{"compound": "reaction Co(iPr-amd)2* → Co(CH3CH(CH2)NC(CH3)NCH(CH3)CH3)(iPr-amd)* + H* on Co/Si-terminated CoSi(100) precovered with 14.1 Si per nm²", "system": "1.56 nm² cell, iPr-amd: N,N'-diisopropylacetamidinate", "method": "optB88-vdW//rev-vdW-DF2", "remark": "the same calculation in rev-vdW-DF2 missed its lab check on clean surfaces' barriers; the surface itself rearranges; DFT didn't follow the whole path", "activation energy from the adsorbed reactant [eV]": 2.15, "transition-state energy referenced to the vapor-phase reactant [eV]": -0.41}
{"compound": "reaction Zr(CH2)* → Zr* + CH2* on Al-terminated D023-ZrAl3(110)", "method": "RPBE//rev-vdW-DF2", "activation energy from the adsorbed reactant [eV]": 0.82}
{"compound": "reaction H2* → 2 H* on Ni/Si-terminated NiSi(010) (axes b < a < c)", "method": "RPBE//rev-vdW-DF2", "remark": "the reactant is unbound in this method, so this means little", "activation energy from the adsorbed reactant [eV]": 0.39}
{"compound": "*N(CH3)2 → *CH3NCH2 + *H on Ni2Al3(10-11) (Al-terminated)", "method": "r2SCAN+rVV10//rev-vdW-DF2", "remark": "the same calculation in rev-vdW-DF2 missed its lab check; the barrier may be too low, as DFT didn't follow the whole path", "activation energy from the adsorbed reactant [eV]": 1.13}
{"compound": "the reaction MoO2F2* → MoOF2* + O* on Mo(110) precovered with 7.1 CH3 per nm²", "system": "1.12 nm² cell", "method": "RPBE//rev-vdW-DF2", "activation energy from the adsorbed reactant [eV]": 0.77, "transition-state energy referenced to the vapor-phase reactant [eV]": -0.03}
{"compound": "Rh(C2H4)2* → Rh(C2H4)* + C2H4* on AlCl-precovered (5.9 nm⁻²) Al/Rh-terminated RhAl(110)", "system": "1.01 nm² cell", "method": "RPBE//rev-vdW-DF2", "remark": "the barrier may be too high, as the path starts above the reactants' lowest state; the layer rearranges into a higher form than its reference, and a lower one may exist; the barrier may be too low, as DFT didn't follow the whole path", "activation energy from the adsorbed reactant [eV]": 2.38, "ΔΔE_TS (covered − clean, each vs. gas phase) [eV]": 1.64}
{"compound": "*CH3CO → *CH3C + *O on NiAl(100) (Al-terminated)", "method": "r2SCAN+rVV10//rev-vdW-DF2", "remark": "the same calculation in rev-vdW-DF2 missed its lab check", "activation energy from the adsorbed reactant [eV]": 0.37}
{"compound": "elementary step HCHO* → HCO* + H* over Ru(0001) in the presence of 1.3 adsorbed PhEt molecules per nm²", "system": "1.59 nm² cell, PhEt: ethylbenzene", "method": "rev-vdW-DF2", "remark": "this method missed its lab check on clean surfaces' barriers", "activation energy from the adsorbed reactant [eV]": 0.16}